DFT results

When the reaction Al(CH3)3(g) → Al(CH3)2* + CH3* (dissociative adsorption) at two neighbouring top atoms (bare C and bare C) on otherwise H-covered 4H-SiC(000-1) (0.98 nm² cell) is calculated with RPBE//r2SCAN+rVV10 (remark: not checked against measurements), the adsorption energy before reaction (negative if bound) is -0.03 eV and the reaction energy from separated reactants to product is -2.92 eV.
When an O atom (bonded to 2 In and 1 Zn; 2.34 Å from the defect) at interstitial H (charge +1; as a hydroxyl; nearest metals Zn at 2.4 Å, Ga at 2.5 Å, In at 2.7 Å, Zn at 2.8 Å and Ga at 3.1 Å) in amorphous In-Ga-Zn-O (In:Ga:Zn = 2:1:1) is calculated with r²SCAN (remark: such values missed their lab check; a learned potential made the glass), the C_Q(¹⁷O) is 2.72 MHz and the electric-field-gradient (EFG) asymmetry η is 0.22.
We ran transition-state theory on ωB97M-V//r2SCAN+rVV10 on the reaction O-H* + HfCl4 → O-HfCl3* + HCl at a full inhibitor layer of butanal (bound by butanal + H* → C4H9O*; 3.0 per nm²) on hydroxylated m-ZrO2(-111) slab carrying 4.5 bridging OH per nm² (1.33 nm² surface unit cell, gas-phase pressure of 10 Pa) (remark: not checked against measurements; a lower path may exist; from a constrained structure, not a true saddle; other bonds change too; the top may be a constrained point on the way into the layer; with estimated vibrations) and found that its log₁₀ of the net reaction rate per surface site (s⁻¹) at 150 °C, side reactions ignored is -5.9, its log₁₀ of the net reaction rate per surface site (s⁻¹) at 250 °C, side reactions ignored is -2.2 and its log₁₀ of the net reaction rate per surface site (s⁻¹) at 350 °C, side reactions ignored is 0.2.
We ran r2SCAN+rVV10 on the reaction Si-CH3 + H2O → Si-OH + CH4 of one molecule with one Si-CH3 bond in amorphous carbon-doped silicon oxide (SiCOH) with a methyl/Si molar ratio of one third (represented by Si30C10O55H30) (at one 1.83 Å bond picked for a low product, with the attacked Si bonded to 3 O and 1 C, and the leaving C to 3 H and 1 Si at angles of 109°, 112° and 113° to the bond, at the transition state) (remark: the glass is a bond-switching model) and found that its wavenumber of the imaginary mode with the remaining glass immobilised is 1173 cm-1, its distance of the departing carbon atom from the attacked silicon atom is 2.19 Å, its internuclear distance r between the attacked silicon and the oxygen of the attacking molecule is 1.81 Å, its distance between the attacking molecule's oxygen and the transferring hydrogen is 1.24 Å and its distance between the leaving-group carbon and the transferring hydrogen is 1.36 Å.
We ran r2SCAN+rVV10 on a surface O atom (bonded to Si, and to Zr of the adsorbate; 0.5 Å below the adsorbate-free surface's top heavy atom) beside reacted ZrCl4 (split into Cl3Zr (on O) and Cl (on Si)) on amorphous SiO2 with 4.1 Si-CH3 per nm² (coverage 0.69 per nm²) (remark: one small patch, and a learned potential made the glass; other products may be lower) and found that its bond distance R(O–Si) is 1.64 Å and its substrate–adsorbate bond distance d(O–Zr) is 1.91 Å.
We ran HSE06 on a Rh dopant on an Al site in corundum (alumina) (μ_tot(q = +1) = 1 μB, μ_tot(q = 0) = 0 μB) (remark: such energies were too low in their lab check) and found that its vertical optical emission energy, conduction band to defect, charge +1 before capture is 5.56 eV, its vertical photoionization energy for electron emission from charge state 0 is 7.44 eV, its vertical emission energy for recombination of a valence band hole with the defect in charge state 0 is 0.67 eV and its vertical valence-band-to-defect transition energy, initial charge +1 is 2.56 eV.
We ran RPBE//rev-vdW-DF2 on an adlayer of cod on Si-terminated IrSi(011) (axes b < a < c) (1.57 nm² cell, cod: 1,5-cyclooctadiene) (remark: not checked against measurements) and found that its adsorption energy per adsorbate averaged over the adlayer, 0.6 per square nanometre, negative if bound is -0.03 eV, its adsorption energy per adsorbate averaged over the adlayer, 1.3 per square nanometre, negative if bound is 0.03 eV, its adsorption energy per adsorbate averaged over the adlayer, 1.9 per square nanometre, negative if bound is -0.10 eV, its adsorption energy per adsorbate averaged over the adlayer, 2.5 per square nanometre, negative if bound is -0.09 eV, its adsorption energy per adsorbate averaged over the adlayer, 3.2 per square nanometre, negative if bound is 0.45 eV and its adsorption energy per adsorbate averaged over the adlayer, 3.8 per square nanometre, negative if bound is 0.96 eV.
We ran r²SCAN on a Zn atom (bonded to 4 O; 2.97 Å from the defect) at an O vacancy holding one H (charge -1; as H on metal; the missing O was bonded to 1 In, 1 Ga and 1 Zn; nearest metals Zn at 1.8 Å, In at 2.4 Å, Ga at 2.8 Å, In at 2.9 Å and Zn at 3.0 Å) in low-density amorphous InGaZnO4 (5.53 g/cm³) (remark: not checked against measurements; a learned potential made the glass; metals trap two of the electrons, and in HSE06 such forms are almost never as stable as charge +1; includes a lasting rearrangement of the glass; without the cell's charged background, about 0.2 eV higher per unit of positive charge; with the core hole its sign may differ) and found that its Zn 1s binding energy shift without final-state effects, relative to the Zn average in the defect-free film is 0.16 eV and its ΔEB(Zn 1s, initial state) with respect to the same site in the defect-free cell is 0.03 eV.
We ran r²SCAN on the symmetrical tilt grain boundary (22-45)[1-100] in hcp ruthenium (remark: not checked against measurements) and found that its W_sep is 4.97 J/m^2.
We ran ωB97M-V//ωB97X-D3(BJ) on the gas-phase reaction SiCl3(CH2CH2CH3) + SiH(OSiH3)3 → Si(OSiH3)3(SiCl2(CH2CH2CH3)) + HCl (second reactant: a molecular model of a hydride; surface modeled: silica) and found that its Eckart tunnelling factor κ at 100 °C for the highest TS is 1.7, its Eckart tunnelling factor κ at 200 °C for the highest TS is 1.4, its Eckart tunnelling factor κ at 300 °C for the highest TS is 1.2 and its Eckart tunnelling factor κ at 400 °C for the highest TS is 1.2.
We ran ωB97M-V//PBE0-D3(BJ) on gaseous MoHCl3 and found that its ground-spin-state multiplicity is 3.
When the BiBr + Br channel of gas-phase BiBr2 dissociation is calculated with r2SCAN-D4//ωB97X-D3(BJ) (remark: not checked against measurements), the ΔE_diss(0 K) is 2.36 eV.